revPBE+D3 run on Hg2ZnTe3 (Cm), Al replacing Zn (Al_Zn), 1 in every 5 substituted finished: energy of substitution = 0.0 eV
SevenNet-l3i5 (machine-learned potential) run on CuCr2Se4 (I4_1/amd), Al replacing Cu (Al_Cu), 1 in every 4 substituted finished: energy of substitution = -1.4 eV